Simulation summary

Within ωB97X-D3(BJ), the homogeneous gas-phase step Ir(Me-amd)(CO)2 + H ⟶ Ir(CH3NC(CH3)NCH2)(CO)2 + H2, with Me-amd = N,N'-dimethylacetamidinate (Me-amd: N,N'-dimethylacetamidinate) is found to have a Hirshfeld charge on the Ir in the first product of 0.03 e, a H-H distance (new bond in the second product) of 0.76 Å and a H-H Mayer bond order (new bond in the second product) of 1.00.